Compound	Case	Functional	Remark	Result
OH-terminated α-cristobalite SiO2(101) with 4.9 single Si-OH groups per nm²	band of the Si-O stretch of O bonded to Hf and Si (mixed with the bend of OH bonded to Hf and Si; one mode per cell) at the reacting site after the step O-HfCl3* + N2H4 → O-HfCl2(NHNH2)* + HCl (earlier: HfCl4 binds at O-H and loses Cl as HCl), 1.6 nm² cell	GGA-PBEsol	not checked against measurements; the product may have lower forms	infrared band strength per cell for out-of-plane polarisation 120 km/mol
Si(100)-(2×1), with one H on each dimer atom	band of the rock of CH3 bonded to Al (the 3rd highest in wavenumber of 3 such; one mode per cell) at the reacting site after the step Si-H* + AlMe3 → Si-AlMe2* + CH4, 1.2 nm² cell	GGA-PBEsol	not checked against measurements; the product may have lower forms; rough, from few k-points	in-plane IR intensity per cell (x + y) 0.5 km/mol
β-Si3N4(0001) with surface densities of 6.0 nm⁻² for NH2 and 6.0 nm⁻² for NH	band of the C-H stretch of CH3 bonded to N (the lower in wavenumber of 2 such; 2 modes per cell) at the reacting site after the step N-H* + SiMe2(NMe2)2 → N-SiMe2(NMe2)* + HNMe2, 1.5 nm² cell	rev-vdW-DF2	not checked against measurements; the product may have lower forms	infrared band strength per cell for out-of-plane polarisation 120 km/mol